At the r²SCAN level, Ni4Pt3 [R-3m] shows a calculated density of 14.94 g cm⁻³, an energy relative to competing phases of 92 meV/atom, an E_coh of 5.12 eV/atom and a total DOS at the Fermi energy of 0.81 per eV per atom.
According to r²SCAN, Sc11Hg4B20 [P-3m1] has a calculated density of 6.02 g cm⁻³, an energy relative to competing phases of 17 meV/atom, an E_coh of 5.65 eV/atom and a total DOS at the Fermi energy of 0.32 per eV per atom.
At the r2SCAN+U level, Al3TiO6 [P1] shows a calculated density of 4.11 g cm⁻³ and an energy relative to competing phases of 45 meV/atom.
According to r²SCAN, Li2Sr3Sc2O5Te2 [I4/mmm] has a calculated density of 4.66 g cm⁻³, an energy relative to competing phases of 78 meV/atom and an E_coh of 5.31 eV/atom.
According to r²SCAN, Sc27GeN24 [P3m1] has a calculated density of 4.24 g cm⁻³, an energy relative to competing phases of 23 meV/atom, an E_coh of 6.42 eV/atom and a total DOS at the Fermi energy of 0.14 per eV per atom.
At the r2SCAN+rVV10 level, Ta8InTe [P4/nmm] shows a calculated density of 14.57 g cm⁻³, an energy relative to competing phases of 17 meV/atom, an E_coh of 7.26 eV/atom and a total DOS at the Fermi energy of 0.67 per eV per atom.
According to r2SCAN+U+rVV10, Cu17Al16Si4O42 [Cm] has a calculated density of 4.74 g cm⁻³, an energy relative to competing phases of 34 meV/atom and a total DOS at the Fermi energy of 0.11 per eV per atom.
At the r²SCAN level, Pd5ZnI [P4/mmm] shows a calculated density of 9.92 g cm⁻³, an energy relative to competing phases of 108 meV/atom, an E_coh of 3.48 eV/atom and a total DOS at the Fermi energy of 0.57 per eV per atom.
According to r²SCAN, Ba2GaTaO6 [Fm-3m] has a calculated density of 7.86 g cm⁻³, an energy relative to competing phases of -16 meV/atom and an E_coh of 6.18 eV/atom.
At the r²SCAN level, Fe6B5C [Amm2] shows a calculated density of 6.86 g cm⁻³, an E_coh of 5.64 eV/atom and a total DOS at the Fermi energy of 0.49 per eV per atom.
According to r²SCAN, ordered RhIn0.75Al0.25 [P2/m] has a calculated density of 10.34 g cm⁻³, an energy relative to competing phases of 39 meV/atom, an E_coh of 4.71 eV/atom and a total DOS at the Fermi energy of 0.29 per eV per atom.
At the r²SCAN level, La2Cu2In [P4/mbm] shows a calculated density of 7.11 g cm⁻³, an energy relative to competing phases of 7 meV/atom, an E_coh of 3.98 eV/atom and a total DOS at the Fermi energy of 0.69 per eV per atom.
According to r²SCAN, La3Ga2CrO9 [P212121] has a calculated density of 7.05 g cm⁻³, an energy relative to competing phases of 2 meV/atom and an E_coh of 6.14 eV/atom.
At the DFT-LDA level, Sc2Hf6N7 [Fm-3m] shows a calculated density of 11.85 g cm⁻³, an energy relative to competing phases of 0 meV/atom and a total DOS at the Fermi energy of 0.34 per eV per atom.
At the r²SCAN level, Ti3TaN4 [R-3m] shows a calculated density of 8.08 g cm⁻³, an E_coh of 6.86 eV/atom and a total DOS at the Fermi energy of 0.416 per eV per atom.
According to PBE0, La23RuO24(O2)12 [Pm] has a calculated density of 6.09 g cm⁻³ and an energy relative to competing phases of 48 meV/atom.
At the r²SCAN level, Cu2CdSiSe4 [I-42m] shows a calculated density of 5.41 g cm⁻³, an energy relative to competing phases of -2 meV/atom and an E_coh of 3.43 eV/atom.
Experimentally, NaSbTe2 (cubic, Fm-3m) has a density of 5.24 g/cm³ (calculated from lattice parameters; quenched, metastable). At the r2SCAN+rVV10 level, NaSbTe2 [R-3m] shows a calculated density of 5.36 g cm⁻³, an energy relative to competing phases of -30 meV/atom and an E_coh of 2.77 eV/atom.
At the r²SCAN level, La4Cu2O [I4/mmm] shows a calculated density of 6.49 g cm⁻³, an energy relative to competing phases of 45 meV/atom, an E_coh of 4.69 eV/atom and a total DOS at the Fermi energy of 0.88 per eV per atom.
According to r2SCAN+rVV10, BaIrAl [P4/nmm] has a calculated density of 7.95 g cm⁻³, an energy relative to competing phases of 105 meV/atom, an E_coh of 5.10 eV/atom and a total DOS at the Fermi energy of 0.44 per eV per atom.
At the r²SCAN level, Nd6O7Se2 [P2/m] shows a calculated density of 6.67 g cm⁻³ and an energy relative to competing phases of 39 meV/atom.
According to r2SCAN+rVV10, YBi2ScO8 [C2/c] has a calculated density of 7.32 g cm⁻³, an energy relative to competing phases of 10 meV/atom and an E_coh of 5.28 eV/atom.
At the r2SCAN+rVV10 level, Ba2Nd2Hg2H [I-4] shows a calculated density of 7.36 g cm⁻³ and a total DOS at the Fermi energy of 0.72 per eV per atom.
According to r²SCAN, YZrPd2 [Amm2] has a calculated density of 7.97 g cm⁻³, an energy relative to competing phases of 40 meV/atom, an E_coh of 5.26 eV/atom and a total DOS at the Fermi energy of 0.65 per eV per atom.